Crystal  Symmetry  System  Theory  γ_surf [J m-2]
MgCd2Te3 (110)  Cmc21, #36  13.5 Å thin film  PET-MAD-S 1.6+D3(BJ) (machine-learned potential)  0.40
TaWMo2P4 (11-20)  P3m1, #156  8.1 Å thin film  PET-OMat-S (machine-learned potential)  2.29
SnS (110)  I4/m, #87  11.8 Å thin film  PBEsol  0.14
ordered Hf0.25Ti0.75As0.5P0.5 (11-20)  P3m1, #156  5.3 Å thin film  PBEsol  1.88